Within AFQMC on cohesion (with the RPA's size correction), cubic antiperovskite Ca3PN is found to have a cohesive energy by AFQMC of 3.871 eV per atom and a share of the cohesive energy that comes from correlation of 43 %.
Within AFQMC on cohesion (with the RPA's size correction), cubic gallium arsenide is found to have a cohesive energy by AFQMC of 3.397 eV per atom and a share of the cohesive energy that comes from correlation of 49 %. In experiments on GaAs (F-43m), the cohesive energy is 146 kcal/mol.
RbSrBr3 in Cmcm was studied in AFQMC on cohesion (with the RPA's size correction), where its cohesive energy by AFQMC equals 3.631 eV per atom and its share of the cohesive energy that comes from correlation equals 23 %.
Cs2TeSe4 in C2/m was studied in AFQMC on cohesion (with the RPA's size correction), where its cohesive energy by AFQMC equals 2.796 eV per atom and its share of the cohesive energy that comes from correlation equals 59 %.
dicalcium silicate (Ca2SiO4) in P-3m1 was studied in AFQMC on cohesion (with the RPA's size correction), where its cohesive energy by AFQMC equals 6.018 eV per atom and its share of the cohesive energy that comes from correlation equals 30 %.
Within AFQMC on cohesion (with the RPA's size correction), RaCd2P2 in P-3m1 is found to have a cohesive energy by AFQMC of 2.815 eV per atom and a share of the cohesive energy that comes from correlation of 53 %.
Within AFQMC on cohesion (with the RPA's size correction), KNaZn3O4 in Cm is found to have a cohesive energy by AFQMC of 3.53 eV per atom and a share of the cohesive energy that comes from correlation of 42 %.
Ba2NF in R-3m was studied in AFQMC on cohesion (with the RPA's size correction), where its cohesive energy by AFQMC equals 4.295 eV per atom and its share of the cohesive energy that comes from correlation equals 45 %.
Within AFQMC on cohesion (with the RPA's size correction), alpha-sodium molybdate is found to have a cohesive energy by AFQMC of 4.966 eV per atom and a share of the cohesive energy that comes from correlation of 51 %.
HgMoO4 in C2/c was studied in AFQMC on cohesion (with the RPA's size correction), where its cohesive energy by AFQMC equals 4.508 eV per atom and its share of the cohesive energy that comes from correlation equals 64 %.
Ca3AsBr3 in Pm-3m was studied in AFQMC on cohesion (with the RPA's size correction), where its cohesive energy by AFQMC equals 3.843 eV per atom and its share of the cohesive energy that comes from correlation equals 27 %.
Ba2AgInO4 in P4/mmm was studied in AFQMC on cohesion (with the RPA's size correction), where its cohesive energy by AFQMC equals 4.56 eV per atom and its share of the cohesive energy that comes from correlation equals 43.7 %.
α-zinc chloride was studied in AFQMC on cohesion (with the RPA's size correction), where its cohesive energy by AFQMC equals 2.782 eV per atom and its share of the cohesive energy that comes from correlation equals 28 %. Measurements on ZnCl2 (phase not stated) find a cohesive energy of 2.67 eV per atom.
Sn3S4 in C2/m was studied in AFQMC on cohesion (with the RPA's size correction), where its cohesive energy by AFQMC equals 3.642 eV per atom and its share of the cohesive energy that comes from correlation equals 56 %.
lithium zinc nitride (LiZnN) in F-43m was studied in AFQMC on cohesion (with the RPA's size correction), where its cohesive energy by AFQMC equals 3.01 eV per atom and its share of the cohesive energy that comes from correlation equals 54.1 %.
Within AFQMC on cohesion (with the RPA's size correction), lithium cyanide (LiCN) in Pnma is found to have a cohesive energy by AFQMC of 5.08 eV per atom and a share of the cohesive energy that comes from correlation of 33 %.
CaGe(BO3)2 in R-3 was studied in AFQMC on cohesion (with the RPA's size correction), where its cohesive energy by AFQMC equals 6.084 eV per atom and its share of the cohesive energy that comes from correlation equals 31 %.
rock-salt barium polonide was studied in AFQMC on cohesion (with the RPA's size correction), where its cohesive energy by AFQMC equals 4.05 eV per atom and its share of the cohesive energy that comes from correlation equals 31 %.
RbNaCdO2 in C2/m was studied in AFQMC on cohesion (with the RPA's size correction), where its cohesive energy by AFQMC equals 3.00 eV per atom and its share of the cohesive energy that comes from correlation equals 52 %.
Within AFQMC on cohesion (with the RPA's size correction), Mg2WO5 in Cmcm is found to have a cohesive energy by AFQMC of 5.79 eV per atom and a share of the cohesive energy that comes from correlation of 40 %.
zircon-type NbBO4 was studied in AFQMC on cohesion (with the RPA's size correction), where its cohesive energy by AFQMC equals 6.82 eV per atom and its share of the cohesive energy that comes from correlation equals 37 %.
BaTi(PO4)2 in C2/m was studied in AFQMC on cohesion (with the RPA's size correction), where its cohesive energy by AFQMC equals 5.89 eV per atom and its share of the cohesive energy that comes from correlation equals 37 %.
chalcopyrite BeGeP2 was studied in AFQMC on cohesion (with the RPA's size correction), where its cohesive energy by AFQMC equals 4.01 eV per atom and its share of the cohesive energy that comes from correlation equals 43 %.
Within AFQMC on cohesion (with the RPA's size correction), chalcopyrite MgSnP2 is found to have a cohesive energy by AFQMC of 3.429 eV per atom and a share of the cohesive energy that comes from correlation of 47 %.